* GaAl7N8 (space group Cm), Fe_Ga, ordered alloy, under the most favorable growth conditions for the defect, Δμ_Fe = -0.09 eV and Δμ_Ga = -0.27 eV relative to the elemental phases: r²SCAN with HSE06 band edges (remark: not checked against measurements) defect formation energy ΔH_D,q (q = +2, E_F = E_V) 0.26 eV, defect formation energy ΔH_D,q (q = +1, E_F = E_V) 0.52 eV, defect formation energy ΔH_D,q (q = 0, E_F = E_V) 1.42 eV, defect formation energy ΔH_D,q (q = -1, E_F = E_V) 5.09 eV, defect formation energy ΔH_D,q (q = -2, E_F = E_V) 10.65 eV, formation energy (E_F = E_g/2) 1.42 eV
* perovskite cell of 8 BaTiO3 units with 4 of its titanium atoms replaced by tin, one SQS realization, cell and ions fully relaxed at 0 GPa, Cc, axes a_pc ≤ b_pc ≤ c_pc: GGA-PBEsol (remark: not checked against measurements) a-axis lattice constant 4.054 angstrom, lattice parameter b 4.060 angstrom, c 4.060 angstrom, volume per formula unit 66.82 Å³, average bond angle at the anions bridging octahedra 176.3 °, largest departure of a unit-cell angle from 90° 0.1 °
* isolated Cu adatom at an Sb-alloyed close-packed step edge on Cu(100) (Sb in alternate edge sites): r²SCAN+rVV10 (remark: this method missed its lab check on barriers; the adatom is metastable, as it's lower once it enters or rearranges the surface; it may sink or react before it hops; the added element's arrangement is assumed) activation energy for adatom hopping on the upper terrace 0.612 eV, E_a for hopping along the step foot 0.431 eV, step-descent barrier by hopping, from the upper step edge 0.923 eV, step-edge (Ehrlich–Schwoebel) barrier for interlayer hopping, descent saddle minus terrace saddle 0.626 eV, push-out barrier for step descent, from the upper edge 0.068 eV, Ehrlich–Schwoebel barrier for exchange (step-descent saddle energy minus terrace saddle energy) -0.229 eV
* InGaZnO4 (space group P2/m), Hg_Ga, Ga and Zn ordered in rows, charge 0, spin 1/2, about Cs symmetry, nucleus: Hg with 5 O at 2.09 to 2.21 Å, part of the defect, 2.18 Å from the atom with the most spin: DD-PBE0 on HSE06 geometries spin-up minus spin-down electron count in the atom's Voronoi cell 0.193 electrons
* Br adsorbed on clean TiN(100), coverage 11.2 nm⁻², 0.71 nm² slab cell: RPBE//r²SCAN+rVV10 (remark: a rebuilt layer, which a real surface needn't reach) surface work function 5.58 eV, work-function difference, modified minus unmodified surface 2.94 eV
* (O2)_i in amorphous In–Ga–Zn–O (In:Ga:Zn = 1:3:6), charge -1, as a superoxide ion, with O bonded to Zn at 2.26 Å, In at 2.43 Å, and O bonded to Zn at 2.07 Å: r²SCAN (remark: a learned potential made the glass) bond length d(O-O) 1.339 angstrom, highest harmonic vibrational frequency of the defect atoms (host fixed) 1074 cm⁻¹, average partial charge of that oxygen from Bader analysis -0.43 e
* substrate-free alpha-Al2O3 film (R-3c corundum) with (01-12) orientation and 8 layers of cations, indexed with a = 4.8 Å, b = 4.8 Å, c = 13.0 Å, coverage of 2 H2O per 24 Å² on each surface: r²SCAN on r²SCAN+rVV10 geometries (remark: not checked against measurements) energy with respect to the bulk α phase (corundum, R-3c) and gas-phase H2O at 0 K -56.8 meV per cation
* non-crystalline In–Ga–Zn oxide with [In]:[Ga]:[Zn] = 1:1:2, O atom (bonded to 1 In and 2 Ga; 2.82 Å from the defect) at interstitial H (charge +1; as a hydroxyl; nearest metals Ga at 2.3 Å, Zn at 2.4 Å, Ga at 2.7 Å, Zn at 2.9 Å and Ga at 3.6 Å): HSE06 on r²SCAN geometries (remark: such values missed their lab check; a learned potential made the glass) ¹⁷O quadrupole coupling C_Q (eQV_zz/h) 5.09 MHz